First-principles data

Task: estimate the r²SCAN+rVV10 result for SrK₂Br₄ (Pbam).
Answer: bulk modulus B 18 GPa

Task: estimate the DFT-r2SCAN result for MnW₃ (Pm3̄n).
Answer: W 5d PDOS at E_F (states/eV/W atom) 0.59 and Mn 3d PDOS at E_F (states/eV/Mn atom) 0.75

Q: What does DFT-r2SCAN give for Fe₂YAs₂ (I4/mmm)?
A: The ⟨q_Bader⟩(Y) is 1.72 e, the ⟨q_Bader⟩(Fe) is 0.42 e and the ⟨q_Bader⟩(As) is -1.28 e.

Q: What does DFT-r2SCAN give for Ga₂Zn₂La (P4/nmm)?
A: The interband imaginary permittivity ε″ at 3 eV is 18 and the interband imaginary permittivity ε″ at 5 eV is 7.8.

Task: estimate the DFT-r2SCAN result for Sn₂Rh₂Sc (Pmmn).
Answer: formation energy per atom -0.77 eV/atom

Q: What does DFT-r2SCAN give for ordered Sr₂.₅Ca₀.₅Ag (Immm)?
A: The interband imaginary permittivity ε″ at 3 eV is 2.2 and the interband imaginary permittivity ε″ at 5 eV is 1.6.

Task: estimate the DFT-r2SCAN result for Nb₄GeB (P4/mcc).
Answer: shortest Nb–B bond length 2.44 angstrom and shortest Ge–Ge bond length 2.55 angstrom

Task: estimate the r²SCAN+rVV10 result for Bi₄Au₂Sr (Cmmm).
Answer: average volume of strontium atoms by Bader partitioning 20.9 Å3, average volume of gold atoms by Bader partitioning 28.7 Å3 and average volume of bismuth atoms by Bader partitioning 31.0 Å3

Task: estimate the DFT-r2SCAN result for TaV5C6 (C2/m) (remark: metallic, and in good metals electrons carry most of the heat).
Answer: Pugh's ratio B/G 1.37, longitudinal acoustic velocity 8.93 km s⁻¹, transverse elastic wave velocity v_t 5.44 km s⁻¹, average sound velocity 6.00 km s⁻¹, Debye temperature (Θ_D) 849 K and minimum lattice thermal conductivity κ_min 2.5 W/(m K)

Task: estimate the r²SCAN+U result for Mn₃CaK₄F₁₂ (Im3̄m).
Answer: average volume per atom 15.3 Å3/atom

Q: What does DFT-r2SCAN give for AgCu₃Sc₄ (P4/mmm)?
A: The ε_1 at 633 nm is -3.2 and the imaginary part of the relative permittivity at 633 nm is 7.1.

Q: What does DFT-r2SCAN give for PdFe₄Ta (F4̄3m)?
A: The elastic tensor component C11 is 295 GPa, the elastic tensor component C12 is 149 GPa and the elastic tensor component C44 is 120 GPa.

Q: What does DFT-r2SCAN give for CuBa₂PO (P2₁/m)?
A: The n(Ba 5p) per atom summed over filled states is 5.9, the DOS-weighted average of E − E_VBM over occupied Ba 5p states is -13.35 eV, the n(Cu 3d) per atom summed over filled states is 9.8, the DOS-weighted average of E − E_VBM over occupied Cu 3d states is -2.59 eV, the n(P 3p) per atom summed over filled states is 4.7 and the DOS-weighted average of E − E_VBM over occupied P 3p states is -1.97 eV.

Task: estimate the DFT-r2SCAN result for Li₆AsS₅At (P1).
Answer: ⟨q_Bader⟩(Li) 0.89 e, ⟨q_Bader⟩(As) 1.23 e, ⟨q_Bader⟩(S) -1.14 e and ⟨q_Bader⟩(At) -0.86 e

Q: What does DFT-r2SCAN give for SnHfAs₂ (P6̄m2)?
A: The absorption cross section per unit volume of a small sphere in water from 400 to 700 nm is 8.1 μm²/μm³ and the absorption cross section per unit volume of a small sphere in water from 700 to 1350 nm is 3.3 μm²/μm³.

Task: estimate the DFT-r2SCAN result for Zn8Ga2Al (C2/m).
Answer: n(Zn 3d) per atom summed over filled states 10, zinc 3d band centre (filled states only, Fermi level at zero) -7.91 eV, n(Ga 4s) per atom summed over filled states 1.6, gallium 4s band centre (filled states only, Fermi level at zero) -6.34 eV, n(Ga 4p) per atom summed over filled states 3.0 and gallium 4p band centre (filled states only, Fermi level at zero) -3.71 eV